ScPb₂SbO₆ (P4/mmm, #123), -3% uniaxial strain along [110] by DFT (PBEsol) => cell length a 5.658 Å, lattice parameter c 4.100 Å, volumetric mass density 8.574 g/cm^3, mean nearest-neighbour distance 2.143 Å, minimum first-shell coordination distance d_min of Sc 2.010 Å, longest Sc–neighbour distance in the first coordination sphere 2.114 Å